{"compound": "dissociation of adsorbed SiSiSi into adsorbed Si2 and Si on Mo(110)", "method": "r2SCAN+rVV10//rev-vdW-DF2", "remark": "not checked against measurements", "reaction energy for separately adsorbed reactants and products [eV]": -0.20}
{"compound": "the reaction CH3C(CH)OH* → CH2C(CH)OH* + H* on Ru(10-11)", "method": "rev-vdW-DF2", "remark": "not checked against measurements", "reaction energy for separately adsorbed reactants and products [eV]": -0.39}
{"compound": "methylated a-SiO2 representing SiOCH, with surface densities of 2.8 nm⁻² for Si-CH3 and 1.4 nm⁻² for OH", "system": "reaction O-H* + Hf(MeCp)2Me(OMe) → O-Hf(MeCp)2(OMe)* + CH4 (Hf(MeCp)2Me(OMe) = methoxo(methyl)bis(methylcyclopentadienyl)hafnium), lateral cell area: 1.45 nm²", "method": "HSE06-D3(BJ)//r2SCAN+rVV10", "remark": "not checked against measurements; one patch of a glass that a learned potential made; the slab may have a lower form", "reaction energy before product desorption, relative to the separated reactants [eV]": -2.78, "reaction energy to the fully separated products, referenced to the separated reactants [eV]": -2.59, "ΔE_des (gaseous product) [eV]": 0.19}